trigonal TlNaAg2Se2 [P-3m1, #164] was studied in PET-MAD-S 1.6 (machine-learned potential), where its shear modulus (Hill average) equals 13.77 GPa, its Young's modulus (Hill average) equals 36.58 GPa, its elastic constant C11 equals 81.22 GPa, its elastic constant C12 equals 45.37 GPa, its elastic constant C13 equals 21.94 GPa and its elastic constant C33 equals 31.35 GPa.
tetragonal AgAlSiSe4 [I-4, #82] was studied in PET-OMat-S (machine-learned potential), where its energy of formation equals -0.5 eV/atom.
Within DFT-r2SCAN, tetragonal HfTi3Ga4Sb4 [I4mm, #107] is found to have a volume of 20 Å³/atom.
Within DFT-HSE06, HgBiSb [P3m1] is found to have a density of states within about 0.4 eV of the Fermi level of 0.252 states/eV per atom, a highest zone-centre vibration of the computed cell of 136.0 cm⁻¹ and an energy of mixing from HgSb2 and HgBi2 in the P-3m1 structure of 1.203 meV/atom.
Within DFT-r2SCAN, orthorhombic Al4Sb3Se [Pmm2, #25] (lattice fixed to that of Sc4Sb3Se) is found to have a mean distance to the nearest neighbour of 2.823 Å and a mean distance from the Al site to its 6 nearest neighbours of 2.916 Å.
Within DFT-PBEsol, monoclinic Ag2HgGeS2Te2 [C2, #5] (-4.5% strain along [010], no Poisson relaxation) is found to have a lowest optical phonon at the zone centre (negative if imaginary) of 22.68 cm⁻¹.
Within LAK, Mg2PtAg [P4/mmm] (remark: doubtful) is found to have a density of states within about 0.2 eV of the Fermi level of 0.311 states/eV per atom.
Within r²SCAN-L, ZrGaAl2 [I4/mmm] is found to have an energy of formation of -0.5 eV/atom.